- Sc6IrAs2 (P-62m), (10-10) surface, 6.3 Å film: GGA-PBEsol electron work function 3.20 eV
- hexagonal Ti3Ir2Zn3(10-10) slab (P-62m), 12.0-Å-thick slab: r²SCAN+SOC electron work function 4.09 eV
- tetragonal TaNb2W3(101) slab (P4/mmm), 12.2-Å-thick slab: HSE electron work function 3.73 eV
- monoclinic Ca2Ir2InSn3(010) slab (Cm), 10.8-Å-thick slab: SOGGA electron work function 4.00 eV
- tetragonal NbCoSi(001) slab (P4/nmm), 12.3-Å-thick slab: vdW-DF-cx electron work function 3.54 eV
- tetragonal TiPtAuCu(100) slab (I-4m2), 11.7-Å-thick slab: GGA-PBEsol electron work function 4.96 eV
- tetragonal NpNi2Ge2(100) slab (I4/mmm), 4.0-Å-thick slab: HSE (remark: not the ground state) electron work function 4.22 eV
- BaSr, (001)-oriented film, with a thickness of about 10 Å: PBEsol+SOC electron work function 2.45 eV